Relaxed structures from a DFT study of interstitial H in amorphous In-Ga-Zn oxide (In:Ga:Zn = 2:2:1)

They can include metastable forms and reference structures, such as a clean host or a free molecule. Learned potentials proposed many of the starting structures, and made any amorphous part.

A periodic cell (Ga28HIn28O98Zn14, charge +1), relaxed in r2SCAN:
169
Lattice="12.9777 0 0 0 12.9777 0 0 0 12.9777" pbc="T T T"
O 5.217 5.699 0.14
O 7.685 7.844 0.174
Ga 6.12 11.116 0.226
Zn 4.871 3.658 0.414
In 3.267 6.467 0.446
O 5.968 12.931 0.404
Zn 2.111 2.496 0.531
In 10.849 5.239 0.637
In 12.672 10.196 0.587
O 9.452 3.749 0.695
Ga 9.494 7.908 0.735
O 1.816 9.97 0.888
O 3.393 1.131 0.992
O 4.618 10.249 1.004
O 12.733 12.317 1.147
O 9.112 0.796 1.156
O 10.03 9.639 1.21
O 7.722 10.959 1.152
In 6.482 6.72 1.535
Ga 0.467 6.898 1.595
O 12.467 8.428 1.772
O 12.407 5.437 1.994
O 9.754 6.554 1.956
In 7.295 0.179 2.116
O 4.572 7.434 2.129
O 1.653 3.271 2.245
O 2.119 6.481 2.286
In 9.589 2.497 2.384
O 4.637 3.623 2.354
O 7.171 4.985 2.435
Ga 4.63 9.22 2.55
Zn 3.855 0.273 2.589
O 11.677 2.614 2.573
Ga 2.012 10.439 2.686
Ga 0.019 3.906 2.777
Zn 8.677 10.183 2.779
O 7.534 2.138 2.972
Ga 12.543 12.338 3.018
Ga 6.317 3.534 3.098
O 7.355 7.653 3.248
O 0.26 10.588 3.157
H 6.745 8.979 3.31
O 5.607 12.976 3.336
Ga 3.123 3.274 3.358
O 6.11 9.792 3.438
In 11.509 9.348 3.472
O 10.939 11.603 3.523
O 2.741 11.92 3.473
In 8.741 5.847 3.583
O 3.143 9.296 3.637
O 8.159 11.863 3.73
In 3.283 6.611 3.944
O 9.397 3.904 4.143
O 9.59 9.185 4.149
O 0.155 0.633 4.167
O 3.418 1.642 4.185
O 9.882 1.225 4.442
O 12.943 3.99 4.613
Ga 9.693 12.381 4.65
In 11.763 2.111 4.699
O 2.938 4.532 4.674
Zn 6.533 11.356 4.717
O 6.107 3.299 4.946
O 12.285 8.126 5.013
Zn 1.813 0.952 5.074
In 5.277 1.112 5.146
O 5.005 6.548 5.129
In 8.259 2.454 5.25
In 6.748 7.731 5.312
In 3.379 10.991 5.326
O 8.231 6.297 5.536
O 2.341 7.211 5.683
O 7.239 0.78 5.887
Ga 0.939 8.304 5.913
Zn 9.172 9.848 5.936
O 5.142 12.011 5.879
Zn 5.303 4.775 5.973
O 7.203 9.691 6.004
O 1.485 10.028 6.154
Ga 12.347 4.552 6.277
O 9.725 11.666 6.342
Ga 2.342 3.99 6.416
O 2.268 12.545 6.386
O 11.657 2.887 6.63
O 10.964 5.734 6.613
Ga 11.413 7.518 6.576
O 1.742 2.241 6.68
O 4.141 9.515 6.67
Zn 3.957 7.432 6.807
In 8.904 5.066 7.008
O 12.023 12.905 7.033
O 10.036 8.558 7.14
O 8.796 3.067 7.201
O 0.921 4.965 7.177
In 0.542 11.595 7.161
O 4.853 1.532 7.311
O 3.885 4.411 7.289
O 5.888 7.611 7.421
O 0.043 7.757 7.482
O 6.518 4.775 7.665
In 6.617 0.364 7.828
In 6.003 9.764 7.77
In 2.984 0.883 7.969
Ga 10.358 12.566 7.952
In 12.578 1.777 8.104
In 2.794 9.763 8.269
O 8.573 0.002 8.548
In 5.221 3.279 8.572
Ga 6.498 6.355 8.597
O 8.394 6.402 8.579
O 2.916 7.595 8.636
In 1.157 6.43 8.688
Ga 9.148 8.152 8.658
O 0.958 10.5 8.918
O 6.304 11.57 8.906
O 3.399 11.924 8.944
O 1.159 0.577 9.032
O 10.792 1.148 9.021
O 7.773 9.285 9.091
In 8.989 2.214 9.157
O 6.787 1.977 9.339
O 10.487 11.172 9.303
O 4.559 9.604 9.468
O 3.219 2.521 9.69
O 12.928 3.041 9.765
In 8.324 11.301 9.876
O 10.13 3.892 9.98
O 10.085 7.504 10.055
O 4.944 4.645 10.163
Zn 4.123 7.844 10.228
Ga 4.82 11.385 10.194
O 1.905 5.244 10.331
Zn 9.416 5.652 10.291
O 12.795 6.813 10.336
O 6.051 7.142 10.275
In 1.709 11.918 10.278
Zn 1.456 2.055 10.413
Ga 3.287 4.094 10.699
O 4.927 0.179 10.867
Ga 11.522 3.104 10.933
Ga 11.411 11.141 10.857
Ga 11.515 7.868 11.105
In 7.199 8.656 11.231
In 6.678 1.097 11.445
O 8.672 2.068 11.394
Zn 6.126 5.474 11.423
O 8.918 9.829 11.432
O 12.957 12.031 11.376
O 8.006 5.171 11.536
Ga 0.519 5.566 11.515
O 6.029 10.4 11.53
O 12.02 9.552 11.648
O 3.229 11.269 11.625
O 8.178 12.513 11.61
O 11.288 1.565 12.067
O 12.172 4.43 12.123
O 3.577 8.116 12.081
O 1.195 1.435 12.204
Ga 9.61 0.678 12.341
Ga 8.155 3.57 12.394
O 10.565 11.913 12.382
Zn 4.017 0.194 12.531
Ga 12.685 0.447 12.609
O 3.112 3.993 12.558
O 10.742 7.077 12.588
O 6.445 2.872 12.651
Ga 3.275 9.801 12.724
O 1.183 6.592 12.878
Ga 9.155 10.837 12.937

A periodic cell (Ga28HIn28O98Zn14, charge +1), relaxed in HSE06:
169
Lattice="12.9777 0 0 0 12.9777 0 0 0 12.9777" pbc="T T T"
O 5.17 5.719 0.14
O 7.665 7.83 0.176
Ga 6.141 11.155 0.207
Zn 4.858 3.674 0.403
O 5.98 12.961 0.405
Zn 2.109 2.446 0.532
In 3.289 6.585 0.487
In 10.858 5.239 0.644
In 12.72 10.185 0.596
O 9.46 3.76 0.687
Ga 9.472 7.882 0.742
O 1.844 9.989 0.909
O 3.32 1.03 1.007
O 4.638 10.293 1.005
O 9.107 0.816 1.147
O 7.734 10.996 1.135
O 12.711 12.296 1.129
O 9.992 9.607 1.217
In 6.472 6.715 1.536
Ga 0.476 6.897 1.607
O 12.477 8.43 1.773
O 12.426 5.43 1.982
O 9.744 6.532 1.96
In 7.304 0.191 2.111
O 4.592 7.477 2.114
O 1.655 3.267 2.246
O 4.643 3.584 2.344
O 2.136 6.562 2.311
In 9.585 2.506 2.373
O 7.149 4.978 2.414
Ga 4.663 9.258 2.545
Zn 3.865 0.26 2.613
O 11.664 2.624 2.577
Ga 2.027 10.454 2.712
Ga 0.021 3.897 2.777
Zn 8.692 10.209 2.778
O 7.543 2.137 2.961
Ga 12.545 12.335 3.004
Ga 6.32 3.518 3.088
O 0.262 10.584 3.136
O 5.628 0.01 3.337
O 7.335 7.612 3.269
H 6.766 8.95 3.31
Ga 3.128 3.265 3.352
O 6.173 9.79 3.396
In 11.523 9.345 3.483
O 10.951 11.601 3.526
O 2.722 11.934 3.517
In 8.713 5.827 3.571
O 3.192 9.34 3.642
O 8.173 11.883 3.726
In 3.279 6.602 3.974
O 9.37 3.897 4.117
O 9.609 9.196 4.141
O 0.148 0.634 4.152
O 3.438 1.646 4.191
O 9.892 1.229 4.463
O 12.918 3.996 4.606
Ga 9.706 12.385 4.648
In 11.767 2.111 4.689
O 2.929 4.535 4.655
Zn 6.538 11.357 4.693
O 6.123 3.301 4.932
O 12.286 8.138 5.032
Zn 1.822 0.937 5.061
In 5.286 1.109 5.15
O 5.003 6.556 5.135
In 8.266 2.459 5.252
In 6.757 7.71 5.326
In 3.379 11 5.348
O 8.228 6.272 5.529
O 2.344 7.238 5.684
O 7.232 0.81 5.901
Ga 0.935 8.311 5.936
Zn 9.172 9.832 5.933
O 5.146 12.008 5.851
Zn 5.333 4.778 5.971
O 7.196 9.663 6.006
O 1.478 10.033 6.156
Ga 12.368 4.536 6.29
O 9.721 11.655 6.329
Ga 2.361 3.985 6.411
O 2.267 12.543 6.398
O 1.782 2.241 6.647
O 11.705 2.859 6.625
O 10.98 5.719 6.619
Ga 11.416 7.505 6.585
O 4.137 9.534 6.697
Zn 3.953 7.453 6.817
In 8.916 5.083 7.016
O 10.033 8.536 7.145
O 12.016 12.859 7.073
O 8.813 3.093 7.192
O 0.943 4.97 7.175
In 0.559 11.594 7.172
O 4.858 1.518 7.317
O 3.909 4.398 7.266
O 5.886 7.612 7.429
O 0.043 7.736 7.491
O 6.524 4.785 7.679
In 6.617 0.365 7.83
In 6.009 9.757 7.773
In 2.974 0.904 7.961
Ga 10.333 12.531 7.953
In 12.53 1.737 8.127
In 2.805 9.773 8.289
O 8.553 12.948 8.538
In 5.23 3.278 8.554
Ga 6.506 6.364 8.603
O 8.399 6.412 8.583
O 2.903 7.606 8.648
In 1.161 6.426 8.701
Ga 9.157 8.162 8.677
O 0.978 10.499 8.917
O 6.292 11.565 8.887
O 1.149 0.575 9.015
O 10.743 1.13 9
O 3.387 11.942 8.95
In 8.979 2.222 9.146
O 7.771 9.281 9.103
O 6.797 1.982 9.32
O 10.462 11.157 9.321
O 4.558 9.618 9.472
O 3.197 2.511 9.646
O 12.891 3.01 9.76
In 8.304 11.304 9.884
O 10.118 3.887 9.989
O 10.119 7.496 10.044
O 4.941 4.619 10.154
Zn 4.12 7.864 10.235
Ga 4.815 11.408 10.177
O 1.9 5.217 10.327
Zn 9.405 5.653 10.297
O 6.046 7.145 10.281
In 1.697 11.928 10.267
Zn 1.439 2.052 10.401
O 12.836 6.837 10.374
Ga 3.288 4.061 10.681
O 4.943 0.185 10.874
Ga 11.51 3.11 10.945
Ga 11.392 11.128 10.869
Ga 11.523 7.861 11.124
In 7.173 8.666 11.243
O 12.939 12.025 11.349
In 6.675 1.123 11.436
O 8.665 2.078 11.388
Zn 6.104 5.464 11.424
O 8.884 9.83 11.436
O 7.991 5.177 11.538
Ga 0.545 5.565 11.531
O 6.015 10.407 11.532
O 3.21 11.296 11.615
O 8.152 12.539 11.581
O 12.003 9.55 11.684
O 11.27 1.556 12.057
O 12.17 4.447 12.114
O 3.568 8.171 12.085
O 1.163 1.421 12.187
Ga 9.586 0.677 12.331
Ga 8.159 3.578 12.389
O 10.534 11.913 12.371
Zn 4.02 0.181 12.533
O 3.121 3.868 12.51
Ga 12.664 0.431 12.589
O 6.444 2.897 12.63
O 10.726 7.065 12.592
Ga 3.295 9.856 12.731
O 1.222 6.565 12.907
Ga 9.168 10.808 12.945
